Computed values

amorphous 10:1:1 indium-gallium-zinc oxide, O atom (bonded to 3 In and 1 Zn; 3.64 Å from the defect) at interstitial H (charge +1; as a hydroxyl; nearest metals In at 2.5 Å, In at 2.7 Å, Zn at 2.7 Å, In at 2.9 Å and In at 3.1 Å) by r2SCAN meta-GGA (remark: such values missed their lab check; a learned potential made the glass) → ¹⁷O C_Q -3.12 MHz, η<sub>Q</sub> 0.64
bare RuAl(110), surface Ru atom (bonded to 6 Al and 4 Ru, and to Cl of the adsorbate; 0.1 Å above the adsorbate-free surface's top heavy atom; one of 2 alike) beside reacted SiCl2 (split into ClSi (on Al and Ru) and Cl (on Al and Ru)), coverage 1.00 per nm² by r²SCAN+rVV10 (remark: other products may be lower) → minimum Ru–Al bond length 2.51 Å, longest Ru–Al bond length 2.66 Å, length of the shortest ruthenium–ruthenium bond 2.93 Å, longest Ru–Ru bond length 3.03 Å, r(Ru_surf–Cl_ads) 2.48 Å
Al-terminated (110) facet of γ-phase TiAl with adsorbed N atoms, surface cell area 1.37 nm² by rev-vdW-DF2 (remark: not checked against measurements; the surface itself rearranges; lies above a mixture of thinner and denser layers in rev-vdW-DF2) → adsorbate formation energy averaged over the layer, 6.6 nm⁻², with the chemical potential set by N<sub>2</sub>(g) -1.75 eV, adsorbate formation energy averaged over the layer, 8.8 nm⁻², with the chemical potential set by N<sub>2</sub>(g) -1.65 eV
inward C diffusion at Al-terminated θ-CuAl<sub>2</sub>(001), 1.4 C atoms/nm², from the lowest-energy site within 2.15 Å below the surface to the lowest-energy site at a depth of 2.15–4.3 Å by r²SCAN+rVV10 + harmonic transition-state theory on rescaled rev-vdW-DF2 geometries and vibrations (remark: not checked against measurements) → log₁₀ rate constant (s⁻¹) at 200 °C 7.3, log₁₀ rate constant (s⁻¹) at 300 °C 8.3, log₁₀ rate constant (s⁻¹) at 400 °C 9.0
gas-phase formation of Ti(CH<sub>3</sub>O)F<sub>3</sub> and HF from TiF<sub>4</sub> and CH<sub>3</sub>OH by protonolysis by transition-state theory with Eckart tunneling on r²SCAN-D4//ωB97X-D3(BJ) (remark: the same calculation in ωB97M-V missed its lab check on rates) → log10 of the bimolecular rate constant in cm³/(molecule·s) at 100 °C (high-pressure limit) -14.9, log10 of the bimolecular rate constant in cm³/(molecule·s) at 200 °C (high-pressure limit) -14.6, log10 of the bimolecular rate constant in cm³/(molecule·s) at 300 °C (high-pressure limit) -14.4, log10 of the bimolecular rate constant in cm³/(molecule·s) at 400 °C (high-pressure limit) -14.2
wurtzite GaN with 25% Ca and 25% Ti on the cation sublattice, zero pressure, one Ga<sub>24</sub>Ca<sub>12</sub>Ti<sub>12</sub>N<sub>48</sub> SQS, single-domain state by r²SCAN+rVV10 (remark: this method missed its lab check) → piezoelectric strain constant d<sub>33</sub> 14.8 pm/V, piezoelectric strain constant d<sub>31</sub> -6.0 pm/V, piezoelectric strain constant d<sub>15</sub> -4.2 pm/V, clamped-film piezoelectric coefficient d33,f along c 7.85 pm/V
gaseous CFCl2I, name: dichlorofluoroiodomethane by ωB97X-D3(BJ) → r(C-F) 1.346 Å, central atom–ligand distance d(C–Cl) 1.756 Å, r(C-I) 2.132 Å, ∠Cl–C–Cl 110 deg, angle Cl-C-F 108 deg, angle Cl-C-I 111 deg
the gas-phase ion-pair formation e⁻ + IrOBr2 → IrOBr⁺ + Br⁻ + e⁻ by CCSD(T)//ωB97X-D3(BJ) (remark: not checked against measurements; some of this molecule's thresholds have a large triples correction; spin-contaminated) → thermochemical threshold E<sub>th</sub>(0 K) 9.02 eV
clean Ru(0001), reaction [C2H5O]* + MoCl5 → Cl* + [C2H5O]MoCl4 at a full inhibitor layer of ethanol (bound by EtOH → C2H5O* + ½ H2; 5.7 per nm²), lateral cell area 1.57 nm², under 10 Pa of gas by transition-state theory on rev-vdW-DF2//r²SCAN+rVV10 (remark: not checked against measurements; a lower path may exist; from a constrained structure, not a true saddle; the adsorbed precursor is ionized, so this holds only at about one per cell; the products lie above the transition state; the separated products may be too high; the top may be a constrained point on the way into the layer; with estimated vibrations) → log10(net TOF / s⁻¹) at 250 °C, without competing reactions 2.1, log10(net TOF / s⁻¹) at 400 °C, without competing reactions 1.5, log10(net TOF / s⁻¹) at 550 °C, without competing reactions 1.1
zinc-blende GaAs, Pb<sub>Ga</sub> defect, charge +1, defect conc. 1E20 cm-3, w/o free-carrier scattering by r²SCAN + T-matrix and Boltzmann transport (remark: this method missed its lab check on dopants that give free carriers; the defect's scattering is probably a little low) → mean defect-induced phonon scattering rate at 0.5 THz 0.054 ns⁻¹, mean defect-induced phonon scattering rate at 1 THz 1.9 ns⁻¹, mean defect-induced phonon scattering rate at 1.5 THz 120 ns⁻¹, mean defect-induced phonon scattering rate at 2 THz 50 ns⁻¹, mean defect-induced phonon scattering rate at 3 THz 34 ns⁻¹, mean defect-induced phonon scattering rate at 4 THz 11 ns⁻¹
gas-phase dissociation InMe2(OtBu) → InMe2 + OtBu by ωB97M-V//ωB97X-D3(BJ) (remark: not checked against measurements) → bond dissociation energy at 0 K 3.48 eV
electron-impact fragmentation of MoO<sub>2</sub>Cl(OH) gas into the positive ion MoO<sub>2</sub>Cl⁺ and the negative ion OH⁻ by ωB97M-V//ωB97X-D3(BJ) (remark: not checked against measurements) → thermochemical threshold E<sub>th</sub>(0 K) 12.23 eV